DFT results

crystal, functional, softest optical mode frequency at q = 0 in GGA-PBEsol (negative if unstable) [cm⁻¹], highest Γ-point phonon frequency without LO-TO splitting (PBEsol) [cm⁻¹], "lowest phonon frequency at cell-doubling q-points (PBEsol, negative if imaginary) [cm⁻¹]", "PBEsol minimum phonon frequency ω_min (negative if imaginary, otherwise set to 0) [cm⁻¹]", upper edge of the PBEsol phonon spectrum [cm⁻¹]
inverse perovskite Ba₃PbO, "PBEsol, harmonic", 42, 156, -13, -13, 284